Calculated properties

r2SCAN gives In$_3$Ca$_7$O$_2$ (Cmmm, #65) a density of states within about 0.4 eV of the Fermi level of 0.302 states/eV per atom. PBEsol gives NiCu$_3$Co$_6$Ru$_6$ (Fmm2, #42) a density of states within about 0.4 eV of the Fermi level of 1.283 states/eV per atom, a spin polarisation near the Fermi level of -14.32 %, a largest spin moment on one atom of 1.452 μB and an energy of mixing from Ru3Co3Cu2 and Ru3Co3Ni2 in the Pmm2 structure of 0.571 meV/atom.